Simulation summary

SrGa2S4 (space group Fddd) | r2SCAN with the gap of HSE06, with independent particles | imaginary part of the film's refractive index at 193 nm 1.19 | real part of the film's complex refractive index at 193 nm 2.89
MnTi2O5 (space group Cmcm) | r2SCAN+U with the gap of HSE06, with independent particles | imaginary part of the film's refractive index at 193 nm 1.16 | real part of the film's complex refractive index at 193 nm 2.17
orthorhombic Ba3O2Te (space group Pmmn) | r2SCAN+rVV10 with the gap of HSE06, with independent particles | imaginary part of the film's refractive index at 193 nm 1.36 | real part of the film's complex refractive index at 193 nm 2.22
hexagonal CaHf3C2N2 (space group P63/mmc) | r2SCAN, with independent particles | imaginary part of the film's refractive index at 193 nm 1.45 | real part of the film's complex refractive index at 193 nm 2.43